{"compound": "interstitially incorporated Al in H-containing amorphous SiOCN (11% H)", "system": "total cell charge 0, mean over cells of the lowest-energy site", "method": "DFT (r2SCAN)", "remark": "not checked against measurements; the glass is a bond-switching model", "formation energy in the Al-rich limit (bulk Al reference) [eV]": 0.86, "E_sol vs. isolated Al atom [eV]": -2.73}
{"compound": "β-Si3N4(0001) with 6.0 OH and 6.0 NH per nm²", "system": "reaction O-[C4H12NSi]* + Ru(EtCp)2 → O-Ru(EtCp)* + [C4H12NSi]EtCp (Ru(EtCp)2 = bis(ethylcyclopentadienyl)ruthenium) at a full inhibitor layer of bis(dimethylamino)dimethylsilane (bound by SiMe2(NMe2)2 + H* → SiC4H12N* + C2H7N; 2.0 per nm²), less one molecule per cell,, 1.50 nm² cell, gas at 10 Pa", "method": "transition-state theory on optB88-vdW//r2SCAN+rVV10", "remark": "not checked against measurements; from a constrained structure, not a true saddle; the slab has a lower form; with estimated vibrations", "log10 of the first-order rate constant for reaction of the adsorbed species, in s⁻¹, at 250 °C": -46.3}
{"compound": "the gas-phase reaction PdCl2(tmeda) → PdCl2 + tmeda", "system": "tmeda: tetramethylethylenediamine", "method": "ωB97M-V//PBE0-D3(BJ)", "remark": "not checked against measurements; unsure, as CCSD(T) disagrees; spin-orbit coupling is treated only roughly", "bond dissociation energy at 298 K (as an enthalpy) [kJ/mol]": 317.2, "ΔG (298 K, 1 bar) [kJ/mol]": 256, "ΔG (500 K, 1 bar) [kJ/mol]": 216, "ΔG (700 K, 1 bar) [kJ/mol]": 177}
{"compound": "rutile germanium oxide", "system": "Na at an interstitial site, most stable configuration on the diffusion path", "method": "hybrid DFT (HSE06)", "remark": "not checked against measurements", "relaxation volume for q = +1, EF at the VBM [Å^3]": 13.6, "V_rel (q = +1, EF = CBM) [Å^3]": 22.0}
{"compound": "hydroxylated SiO2(101) in the α-cristobalite phase with 4.9 single (Q³) silanol sites per nm²", "system": "reaction O-H* + Ru(EtCp)2 → O-Ru(EtCp)* + EtCpH (Ru(EtCp)2 = bis(ethylcyclopentadienyl)ruthenium) at a full inhibitor layer of (dimethylamino)trimethylsilane (bound by SiMe3(NMe2) + H* → SiC3H9* + C2H7N; 2.5 per nm²), less one molecule per cell,, cell footprint 1.63 nm²", "method": "ωB97M-V//r2SCAN+rVV10", "remark": "not checked against measurements", "reaction energy to the adsorbed products, relative to the separated reactants [eV]": 0.85}
{"compound": "near-interface O vacancy in Si4O5N2/Si(001)", "system": "0.3 Å into the amorphous Si4O5N2 from interface 1, total charge 0, reaction: Si-Si + NH3 → Si-NH2 + H-Si", "method": "hybrid DFT (HSE06)", "remark": "one path at one site in one model; an end point may not be fully relaxed; the path dips below its start; not checked against measurements", "total-energy change from initial to final state [eV]": -0.74}
{"compound": "amorphous In-Ga-Zn oxide (In:Ga:Zn = 4:1:1)", "system": "O atom (bonded to 1 In, 2 Ga and 1 Zn at 1.90 to 2.33 Å), defect-free, quenched sample 2", "method": "r2SCAN with semicore states", "remark": "such values missed their lab check; a learned potential made the glass", "¹⁷O quadrupole coupling C_Q (eQV_zz/h) [MHz]": 3.62}
{"compound": "a free-standing (100) film of 4 cation layers cut from polar orthorhombic (Pca21) HfO2", "system": "polar axis c, in-plane lattice relaxed, with areas as cut, bare", "method": "LDA on r2SCAN+rVV10 geometries", "remark": "not checked against measurements; the film left that phase as it relaxed, and what it became depends on the search", "surface excess energy per unit area relative to the parent crystal, averaged over both sides [J/m^2]": 1.330, "energy with respect to the bulk monoclinic (P21/c) phase [meV per cation]": 573.0, "absolute difference in E_vac between the top and bottom surfaces [eV]": 0.00}
{"compound": "gaseous H2SO4", "system": "name: sulfuric acid", "method": "binary-encounter-Bethe (BEB) theory on Hartree-Fock orbitals with an ωB97M-V threshold", "peak electron-impact total ionization cross section (TICS) [Å²]": 7.80}
{"compound": "clean (010) surface of orthorhombic NiSi (Pnma, b < a and b < c)", "system": "butanethiol adsorbed, cell footprint 1.13 nm²", "method": "transition-state theory on rev-vdW-DF2//r2SCAN+rVV10", "remark": "not checked against measurements; the slab has a lower form", "Arrhenius activation energy for molecular desorption (250 °C) [eV]": 1.08, "150 °C rate constant for desorption as the intact molecule, as log10(k/s⁻¹)": 4.6, "250 °C rate constant for desorption as the intact molecule, as log10(k/s⁻¹)": 7.1, "350 °C rate constant for desorption as the intact molecule, as log10(k/s⁻¹)": 8.8, "450 °C rate constant for desorption as the intact molecule, as log10(k/s⁻¹)": 10.0}
{"compound": "gas-phase dissociative electron attachment e⁻ + Zr(NEtMe) → Zr + NEtMe⁻", "method": "ωB97M-V//ωB97X-D3(BJ)", "remark": "not checked against measurements; a ground state's spin is unsure; an atom's spin-orbit lowering may be too small", "thermochemical threshold Eth(0 K) [eV]": 2.82}
{"compound": "tungsten monocarbide", "space_group": "P-6m2", "system": "WC prototype, fully relaxed shear in the (10-10)[-12-10] slip system", "method": "DFT (r2SCAN)", "strain energy at 1.4% shear strain [meV per atom]": 1.6, "strain energy at 3.5% shear strain [meV per atom]": 9.9, "strain energy at 7% shear strain [meV per atom]": 39.2, "strain energy at 10.5% shear strain [meV per atom]": 87.1, "strain energy at 14% shear strain [meV per atom]": 152.6, "strain energy at 17.5% shear strain [meV per atom]": 231.9}
{"compound": "aqueous reaction Si(CH3)3(OSi(CH3)3) + H2O → Si(OH)(CH3)3 + Si(OH)(CH3)3", "system": "1 M undissociated species in pure water, implicit solvent only", "method": "LC-ωPBE-D3(BJ)/SMD//B3LYP-D4", "remark": "checked against only a few measurements", "change in Gibbs energy on reaction at 25 °C [kJ/mol]": 9.1}
{"compound": "t-Hf0.5Zr0.5O2 (P42/nmc)", "system": "εxx = εyy = +1% referred to the polar phase's (101) plane, this phase's own lowest-energy orientation, one SQS realization, Hf16Zr16O64", "method": "DFT (LDA)", "remark": "not checked against measurements", "shortest axis of the pseudocubic unit cell [Å]": 5.023, "intermediate pseudo-cubic cell parameter [Å]": 5.047, "longest pseudocubic lattice parameter [Å]": 5.125}
{"compound": "Mo-site Re paired with a neighbouring S vacancy in free-standing ML 2H-MoS2", "method": "hybrid DFT (HSE06)", "remark": "not checked against measurements", "pair binding energy for neutral pair from neutral constituents (energy cost of separating the pair) [eV]": 0.96}
{"compound": "gaseous Mo(NtBu)Cl", "system": "name: (tert-butylimido)chloromolybdenum", "method": "ωB97X-D3(BJ)", "Hirshfeld charge of the molybdenum atom [e]": 0.48, "Hirshfeld charge on the NtBu ligand [e]": -0.17, "Hirshfeld charge of the chlorine atom [e]": -0.31, "Hirshfeld spin density on Mo": 3.04, "Hirshfeld fragment spin of the tert-butylimide ligand": -0.10, "Hirshfeld spin density on Cl": 0.06}
{"compound": "reaction between adsorbed cyclo[C(C(C)(CH))CHCHC(CH2)CHCH] and adsorbed O that yields adsorbed cyclo[C(C(C)2)CHCHC(CH2)CHCH] and OH on Ru(0001)", "method": "rev-vdW-DF2", "remark": "not checked against measurements", "ΔE of reaction with adsorbates at infinite separation [eV]": 0.62}
{"compound": "wurtzite AlN doped with 16.7% Nd on the cation sites", "system": "zero stress, single Al40Nd8N48 SQS, homogeneous polarization switching via the nonpolar h-BN-like phase", "method": "DFT (LDA)", "remark": "the same calculation in r2SCAN+rVV10 missed its lab check; real films switch at far lower fields", "intrinsic switching field from the maximum slope of the energy path, forward [MV/cm]": 32.7, "theoretical intrinsic coercivity from the steepest slope of the polarization-reversal path, backward [MV/cm]": 29.2}
{"compound": "an O vacancy near the interface of amorphous Al2O3 on amorphous In3GaZn2O8", "system": "2.1 Å into the amorphous Al2O3 from interface 2, total charge +2, reaction: H in the O vacancy + H on a nearby anion → the vacancy + H2", "method": "r2SCAN + transition-state theory with a kT/h prefactor", "remark": "one path at one site in one model; not checked against measurements", "decadic logarithm of the ZPVE-corrected rate constant of the reverse reaction in s⁻¹ at 125 °C": 4.8, "decadic logarithm of the ZPVE-corrected rate constant of the reverse reaction in s⁻¹ at 400 °C": 8.3}
{"compound": "amorphous indium gallium zinc oxide with an atomic ratio of In:Ga:Zn = 3:1:2", "system": "Zn atom (bonded to 5 O; to 4 O without the defect; 3.56 Å from the defect) at an O vacancy holding two H (charge 0; as two H on metals; the missing O was bonded to 1 In, 1 Ga and 2 Zn; nearest metals Zn at 1.9 Å, Ga at 1.9 Å, Zn at 2.2 Å, In at 2.8 Å and Ga at 3.4 Å)", "method": "DFT (r2SCAN)", "remark": "not checked against measurements; a learned potential made the glass; with the core hole its sign may differ", "initial-state Zn 1s core-level binding energy shift relative to the Zn average in the defect-free film [eV]": -0.71, "initial-state Zn 1s core-level binding energy shift relative to the same atom in the defect-free structure [eV]": -0.63}
{"compound": "amorphous indium gallium zinc oxide with an atomic ratio of In:Ga:Zn = 2:2:1", "system": "Ga atom (bonded to 4 O; 3.54 Å from the defect) at interstitial H (charge -1; as a hydroxyl; nearest metals Zn at 2.5 Å, Ga at 2.5 Å, In at 2.7 Å, Ga at 2.8 Å and Ga at 2.8 Å)", "method": "LAK on r2SCAN geometries", "remark": "such values missed their lab check; a learned potential made the glass; metals trap two of the electrons, and in HSE06 such forms are almost never as stable as charge +1", "NQCC C_Q for Ga-71 [MHz]": 22.7}
{"compound": "isolated system of one neutral silicon atom and one neutral copper atom", "system": "head-on approach along the lowest potential curve found, at the stated c.m. energy", "method": "scalar-relativistic CCSD(T)", "remark": "not checked against measurements", "distance of closest approach at 1000 eV [Å]": 0.4614, "distance of closest approach at 3000 eV [Å]": 0.3077}
{"compound": "Si(100)-(2×1), with one H on each dimer atom", "system": "band of the N-C stretch of CH3 bonded to N (mixed with the C-C stretch of CH3 bonded to C; 2 modes per cell) at the reacting site after the step Si-H* + Hf(NEtMe)4 → Si-Hf(NEtMe)3* + HNEtMe, 1.2 nm² cell", "method": "r2SCAN+rVV10", "remark": "the product may have lower forms", "harmonic vibrational frequency (intensity-weighted average) [cm-1]": 984}
{"compound": "OH-terminated a-MoO3 (4.1 OH/nm²) as a model for molybdenum native oxide", "system": "HfCl4 adsorbed on a full inhibitor layer of (dimethylamino)trimethylsilane (bound by SiMe3(NMe2) + H* → SiC3H9* + C2H7N; 2.7 per nm²), less one molecule per cell,, cell footprint 1.46 nm²", "method": "transition-state theory on ωB97M-V//r2SCAN+rVV10", "remark": "not checked against measurements; one patch of a glass that a learned potential made; with estimated vibrations", "Arrhenius activation energy for molecular desorption (250 °C) [eV]": 1.18, "150 °C rate constant for desorption as the intact molecule, as log10(k/s⁻¹)": 2.9, "250 °C rate constant for desorption as the intact molecule, as log10(k/s⁻¹)": 5.6, "350 °C rate constant for desorption as the intact molecule, as log10(k/s⁻¹)": 7.4}